DFT results

Formula, Symmetry, System, Method, Remark, ΔE_f [eV/atom]
Mn6In2N, P4/mmm, -, LDA, doubtful: it includes the strain energy of another functional's geometry, 0.24
SrNiGa3, I4mm, -, PBEsol, -, -0.46
PtPdB, #8, -, LDA, doubtful: it includes the strain energy of another functional's geometry, -0.26
TiNi6Ge, P4/mmm, -, PET-OMat-S (machine-learned potential), -, -0.38
TaHf2Se3Te3, #156, -, SevenNet-l3i5 (machine-learned potential), doubtful: it includes the strain energy of another functional's geometry, -0.88
Al2Ga2InP5, #119, -, PET-OMat-S (machine-learned potential), -, -0.45
Ga2Cd, #139, -, SCAN, doubtful: it includes the strain energy of another functional's geometry, 0.13
Ge10SiC, #8, -, HSE06, -, 0.24
WNb2ReSe8, #187, -, HSE06, doubtful: it includes the strain energy of another functional's geometry, -0.68
C50H48N6Se2, #2, -, rVV10, -, -0.03
CdAg2GeSSe3, #39, -, HSE06, -, -0.41
CdTa2O6, C2/m, -, vdW-DF-C09, -, -2.71
Nb2CSe2, #166, started as C2/m, r2SCAN+D3(BJ), -, -0.93
Ti4RuAu, P4/mmm, -, RPA@r2SCAN, -, -0.41
Sn2CuMg, #63, -, revTPSS, doubtful: it includes the strain energy of another functional's geometry, -0.09
Ni7PdGe4, #164, -, r2SCAN+rVV10, -, -0.27
AlB6P7, R3, -, PBEsol, -, -0.34
ZnSnF6, R-3, -, BLYP, -, -2.45
C12H14N4O6Cd, P-1, -, r2SCAN, doubtful: it includes the strain energy of another functional's geometry, -0.44
IrW2Ta2, #139, -, r2SCAN+rVV10, doubtful: it includes the strain energy of another functional's geometry, -0.24
corundum-type Ta2Mg4O9, -, P-3c1 order with 50% unlike pairs, SCAN, doubtful: it includes the strain energy of another functional's geometry, -3.16
Sc2CI2, #166, started as R-3m, LDA, -, -1.32
Al2PtCo2Ti, #38, -, MS-B86bl, doubtful: it includes the strain energy of another functional's geometry, -0.77
TaMgO3, #63, -, PBEsol, -, -2.59
PbGeBr4, #12, -, rVV10, -, -1.02
In4SiS4, Cc, -, vdW-DF, doubtful: it includes the strain energy of another functional's geometry, -0.65
SmSb2O4Cl, P4/mmm, -, r2SCAN, -, -2.06
Y2BaN2, #139, -, PET-MAD-S 1.6 (machine-learned potential), -, -1.27
Ga5InP4Sb2, P3m1, -, r2SCAN, -, -0.32
GaMnNb, #194, -, r2SCAN, doubtful, -0.31
Al4Ni2Mn, #166, -, LDA, doubtful: it includes the strain energy of another functional's geometry, -0.51
TaHfS3Te, #156, -, rev-vdW-DF2, -, -1.15